With transition-state theory on HSE06-D3(BJ)//r2SCAN+rVV10, we obtain for the reaction MoOCl4 → MoOCl4* (with its Mo=O added across a bond of the surface's Si, which opens) on α-cristobalite SiO2(101) at a coverage of 4.9 Cl nm⁻² (1.63 nm² cell, gas at 10 Pa) (remark: r2SCAN+rVV10 missed its lab check on sticking probabilities; with estimated vibrations) a decadic logarithm of the rate coefficient in s⁻¹ for reaction out of the adsorbed state at 250 °C of -11.7.
With transition-state theory on HSE06-D3(BJ)//r2SCAN+rVV10, we obtain for the reaction O-H* + Hf(NMe2)4 → O-Hf(NMe2)3* + HNMe2 (Hf(NMe2)4 = tetrakis(dimethylamido)hafnium) at a full inhibitor layer of benzoic acid (bound by PhCOOH + OH* → C7H5O2* + H2O; 5.0 per nm²), less one molecule per cell, on amorphous HfO2 with 6.7 OH per 100 Å² of surface (1.19 nm² cell, gas at 10 Pa) (remark: not checked against measurements; a higher saddle may lie on the way; a surface atom is drawn up, over an unknown barrier; an unconfirmed saddle; one patch of a glass that a learned potential made; the inhibitors move aside, over an unknown barrier; with estimated vibrations) a decadic logarithm of the rate coefficient in s⁻¹ for reaction out of the adsorbed state at 250 °C of -18.7.
With transition-state theory on rev-vdW-DF2//r2SCAN+rVV10, we obtain for the reaction [C7H5O2]* + Ru(tmm)(CO)3 → [C7H5O2]Ru(tmm)(CO)2* + CO (Ru(tmm)(CO)3 = tricarbonyl(trimethylenemethane)ruthenium) at a full inhibitor layer of benzoic acid (bound by PhCOOH → C7H5O2* + ½ H2; 5.6 per nm²), less one molecule per cell, on clean (100) surface of TiN (1.78 nm² cell, gas at 10 Pa) (remark: not checked against measurements; from a constrained structure, not a true saddle; with estimated vibrations) a decadic logarithm of the rate coefficient in s⁻¹ for reaction out of the adsorbed state at 250 °C of -59.6.
Calculations on the reaction C6H11* + H2 → C6H12 + H* at a full inhibitor layer of 3-hexyne (bound by hexyne + H* → C6H11*; 2.7 per nm²) on amorphous WO3 with an OH density of 4.1 nm⁻², as a model of native W oxide (1.46 nm² cell, gas at 10 Pa) with transition-state theory on HSE06-D3(BJ)//r2SCAN+rVV10 (remark: r2SCAN+rVV10 missed its lab check on layers' densities and losses; an approximate top, which may be no true saddle; one patch of a glass that a learned potential made; with estimated vibrations) yield a decadic logarithm of the rate coefficient in s⁻¹ for reaction out of the adsorbed state at 250 °C of -13.9.
Calculations on the reaction CoCp2 → Co(C5H5)* + C5H5* (CoCp2 = bis(cyclopentadienyl)cobalt) at a full inhibitor layer of butanethiol (bound by BuSH → C4H9S* + ½ H2; 5.7 per nm²), less one molecule per cell, on bare (0001) face of ruthenium (1.57 nm² cell, gas at 10 Pa) with transition-state theory on rev-vdW-DF2//r2SCAN+rVV10 (remark: not checked against measurements; an upper limit; from a constrained structure, not a true saddle; the true top may be higher; with estimated vibrations) yield a decadic logarithm of the rate coefficient in s⁻¹ for reaction out of the adsorbed state at 250 °C of -5.3.
Calculations on the reaction [C6H13F3NSi]* + Hf(NMe2)4 → NMe2* + [C6H13F3NSi]Hf(NMe2)3* (Hf(NMe2)4 = tetrakis(dimethylamido)hafnium) at a full inhibitor layer of (dimethylamino)dimethyl(3,3,3-trifluoropropyl)silane (bound by SiMe2(C2H4CF3)(NMe2) → SiC6H13NF3* + CH3*; 1.3 per nm²) on bare (110) face of tungsten (1.48 nm² cell, gas at 10 Pa) with transition-state theory on rev-vdW-DF2//r2SCAN+rVV10 (remark: not checked against measurements; an unconfirmed saddle; the reference layer relaxed to a lower form; with estimated vibrations) yield a decadic logarithm of the rate coefficient in s⁻¹ for reaction out of the adsorbed state at 250 °C of -15.2.
With transition-state theory on rev-vdW-DF2//r2SCAN+rVV10, we obtain for the reaction Si2H6 → SiH3* + SiH3* on Ge(100)-(2×1) with H-Ge-Ge-H surface dimers (one H per dimer atom) (1.28 nm² cell, gas at 10 Pa) (remark: this method missed its lab check on sticking probabilities; a lower path may exist; with estimated vibrations) a decadic logarithm of the rate coefficient in s⁻¹ for reaction out of the adsorbed state at 250 °C of -9.3.
With transition-state theory on optB88-vdW//r2SCAN+rVV10, we obtain for the reaction N-H* + Ru(EtCp)2 → N-Ru(EtCp)* + EtCpH (Ru(EtCp)2 = bis(ethylcyclopentadienyl)ruthenium) on Si-H/NH-terminated β-Si3N4(0001) (6.0 and 6.0 nm⁻², respectively) (1.50 nm² cell, gas at 10 Pa) (remark: r2SCAN+rVV10 missed its lab check on sticking probabilities; with estimated vibrations) a decadic logarithm of the rate coefficient in s⁻¹ for reaction out of the adsorbed state at 250 °C of -14.8.
With transition-state theory on rev-vdW-DF2//r2SCAN+rVV10, we obtain for the reaction Ru(EtCp)2 → Ru(EtCp)* + EtCp* (Ru(EtCp)2 = bis(ethylcyclopentadienyl)ruthenium) at a full inhibitor layer of 1,2-ethanedithiol (bound by ethanedithiol → C2H5S2* + ½ H2; 6.1 per nm²) on bare Cu(111) (1.48 nm² cell, gas at 10 Pa) (remark: not checked against measurements; a surface atom is drawn up, over an unknown barrier; from a constrained structure, not a true saddle; with estimated vibrations) a decadic logarithm of the rate coefficient in s⁻¹ for reaction out of the adsorbed state at 250 °C of -13.3.
Calculations on the reaction Ru(EtCp)2 → Ru(EtCp)* + EtCp* (Ru(EtCp)2 = bis(ethylcyclopentadienyl)ruthenium) at a full inhibitor layer of aniline (bound by aniline + OH* → C6H6N* + H2O; 4.9 per nm²), less one molecule per cell, on hydroxyl-covered wurtzite ZnO(0001) (bridging OH coverage 5.6 nm⁻²) (1.44 nm² cell, gas at 10 Pa) with transition-state theory on optB88-vdW//r2SCAN+rVV10 (remark: not checked against measurements; a structure isn't fully relaxed; a surface atom is drawn up, over an unknown barrier; from a constrained structure, not a true saddle; the polar slab has an unscreened field; with estimated vibrations) yield a decadic logarithm of the rate coefficient in s⁻¹ for reaction out of the adsorbed state at 250 °C of -69.5.
With transition-state theory on HSE06-D3(BJ)//r2SCAN+rVV10, we obtain for the reaction Ru(CO)3(tmm·H)* + H2 → RuH(CO)3(tmm·H)* + H* (with that H on an atom that held the fragment) on amorphous MoO3 with 4.1 OH per nm² (a model of molybdenum's native oxide), carrying the product of O-H* + Ru(tmm)(CO)3 → O-Ru(CO)3(tmm·H)* (1.46 nm² cell, gas at 10 Pa) (remark: not checked against measurements; a lower path may exist; its electronic state is in doubt; one patch of a glass that a learned potential made; the path was followed in a higher electronic state; with estimated vibrations) a decadic logarithm of the rate coefficient in s⁻¹ for reaction out of the adsorbed state at 250 °C of -7.0.
Calculations on the reaction MoCl5 → MoCl5* (in which the surface's Si-Si bond parts) on H-terminated Si(110) (one H per top-layer Si atom) (1.25 nm² cell, gas at 10 Pa) with transition-state theory on optB88-vdW//r2SCAN+rVV10 (remark: r2SCAN+rVV10 missed its lab check on sticking probabilities; with estimated vibrations) yield a decadic logarithm of the rate coefficient in s⁻¹ for reaction out of the adsorbed state at 250 °C of 5.4.
Calculations on the reaction O-[C6H11]* + Ru(EtCp)2 → O-Ru(EtCp)* + [C6H11]EtCp (Ru(EtCp)2 = bis(ethylcyclopentadienyl)ruthenium) at a full inhibitor layer of 3-hexyne (bound by hexyne + H* → C6H11*; 2.8 per nm²) on native oxide of Co metal (wurtzite CoO(0001) model, 5.7 bridging OH groups per nm²) (1.40 nm² cell, gas at 10 Pa) with transition-state theory on optB88-vdW//r2SCAN+rVV10 (remark: not checked against measurements; from a constrained structure, not a true saddle; this method nearly closes the oxide's gap; with estimated vibrations) yield a decadic logarithm of the rate coefficient in s⁻¹ for reaction out of the adsorbed state at 250 °C of -47.3.
With transition-state theory on HSE06-D3(BJ)//r2SCAN+rVV10, we obtain for the reaction MoO(OH)(acac)2* + H2 → (MoO(OH)(acac)2·H2)* (with its H-H bond parted) on AlN(0001), with NH2 on three in four of the top Al atoms and NH3 on the rest, carrying the product of N-H* + MoO2(acac)2 → N-MoO(OH)(acac)2* (1.00 nm² cell, gas at 10 Pa) (remark: not checked against measurements; its electronic state is in doubt; the path was followed in a higher electronic state; the polar slab has an unscreened field; the precursor's own reaction is doubtful; the reference surface relaxed to a lower form; with estimated vibrations) a decadic logarithm of the rate coefficient in s⁻¹ for reaction out of the adsorbed state at 250 °C of -3.3.
Calculations on the reaction Ru(EtCp)2 → C14H17Ru* + H* (by C-H scission, with the H going to the surface's N; Ru(EtCp)2 = bis(ethylcyclopentadienyl)ruthenium) on bare c-TaN(100) (distorted) (1.54 nm² cell, gas at 10 Pa) with transition-state theory on optB88-vdW//r2SCAN+rVV10 (remark: r2SCAN+rVV10 missed its lab check on sticking probabilities; a structure isn't fully relaxed; its electronic state is in doubt; the ideal slab's distortion is peculiar to this cell; with estimated vibrations) yield a decadic logarithm of the rate coefficient in s⁻¹ for reaction out of the adsorbed state at 250 °C of -0.2.
With transition-state theory on rev-vdW-DF2//r2SCAN+rVV10, we obtain for the reaction [C4H9S]* + Hf(NMe2)4 → NMe2* + [C4H9S]Hf(NMe2)3 (Hf(NMe2)4 = tetrakis(dimethylamido)hafnium) at a full inhibitor layer of butanethiol (bound by BuSH → C4H9S* + H*; 3.6 per nm²) on clean CoSi2(111) whose top three atomic planes are Si, Co and Si, in that order (1.10 nm² cell, gas at 10 Pa) (remark: not checked against measurements; a higher saddle may lie on the way; from a constrained structure, not a true saddle; the true top may be higher; with estimated vibrations) a decadic logarithm of the rate coefficient in s⁻¹ for reaction out of the adsorbed state at 250 °C of -28.0.
With transition-state theory on ωB97M-V//r2SCAN+rVV10, we obtain for the reaction MoOF3* + H2 → MoHF3(OH)* on hydroxylated monoclinic ZrO2(-111), with 4.5 bridging OH per nm², carrying the product of O-H* + MoOF4 → O-MoOF3* + HF (1.33 nm² cell, gas at 10 Pa) (remark: not checked against measurements; includes a rearrangement of the surface; with estimated vibrations) a decadic logarithm of the rate coefficient in s⁻¹ for reaction out of the adsorbed state at 250 °C of -1.9.
With transition-state theory on rev-vdW-DF2//r2SCAN+rVV10, we obtain for the reaction Hf(NMe2)4 → Hf(NMe2)3* + NMe2* (Hf(NMe2)4 = tetrakis(dimethylamido)hafnium) at a full inhibitor layer of butanethiol (bound by BuSH → C4H9S* + ½ H2; 6.5 per nm²) on bare NiAl(110) (0.92 nm² cell, gas at 10 Pa) (remark: not checked against measurements; a surface atom is drawn up, over an unknown barrier; an inhibitor lifts off the surface, over an unknown barrier; an unconfirmed saddle; crowded by its periodic images; includes a rearrangement of the surface; with estimated vibrations) a decadic logarithm of the rate coefficient in s⁻¹ for reaction out of the adsorbed state at 250 °C of -10.7.
Calculations on the reaction [C4H9S]* + MoCp2H2 → H* + [C4H9S]MoH(C5H5)2 (MoCp2H2 = bis(cyclopentadienyl)dihydridomolybdenum) at a full inhibitor layer of butanethiol (bound by BuSH → C4H9S* + ½ H2; 5.9 per nm²) on bare Mo(110) (1.54 nm² cell, gas at 10 Pa) with transition-state theory on optB88-vdW//r2SCAN+rVV10 (remark: not checked against measurements; a higher saddle may lie on the way; from a constrained structure, not a true saddle; the top may be a constrained point on the way into the layer; with estimated vibrations) yield a decadic logarithm of the rate coefficient in s⁻¹ for reaction out of the adsorbed state at 250 °C of -37.2.
With transition-state theory on r2SCAN+rVV10, we obtain for the reaction O-H* + Ru(EtCp)(dmpd) → O-Ru(dmpd)* + EtCpH (Ru(EtCp)(dmpd) = (2,4-dimethylpentadienyl)(ethylcyclopentadienyl)ruthenium) on amorphous TiO2 with 4.1 OH per 100 Å² of surface (1.46 nm² cell, gas at 10 Pa) (remark: this method missed its lab check on sticking probabilities; one patch of a glass that a learned potential made) a decadic logarithm of the rate coefficient in s⁻¹ for reaction out of the adsorbed state at 250 °C of -3.5.
With transition-state theory on optB88-vdW//r2SCAN+rVV10, we obtain for the reaction [C4H10O3P]* + Ru(tmm)(CO)3 → [C4H10O3P]Ru(tmm)(CO)2* + CO (Ru(tmm)(CO)3 = tricarbonyl(trimethylenemethane)ruthenium) at a full inhibitor layer of butylphosphonic acid (bound by BuPO3H2 → PC4H10O3* + ½ H2; 4.8 per nm²), less one molecule per cell, on bare (111) face of platinum (1.67 nm² cell, gas at 10 Pa) (remark: not checked against measurements; from a constrained structure, not a true saddle; the reference layer relaxed to a lower form; with estimated vibrations) a decadic logarithm of the rate coefficient in s⁻¹ for reaction out of the adsorbed state at 250 °C of -5.6.